DFT results

DD-PBE0 + transition-state theory with r2SCAN prefactors gives interstitial oxygen in amorphous gallium zinc oxide (Ga:Zn = 1:2) (mean across sites) (remark: a learned potential made the glass; not checked against measurements; it may sooner change its charge at some sites; a lower hop is often missed) a decimal logarithm of the per-second rate at which the extra oxide ion moves on over the lowest barrier, charge -2, at 100 °C of 1.5, a decimal logarithm of the per-second rate at which the extra oxide ion moves on over the lowest barrier, charge -2, at 250 °C of 4.8 and a decimal logarithm of the per-second rate at which the extra oxide ion moves on over the lowest barrier, charge -2, at 400 °C of 6.7.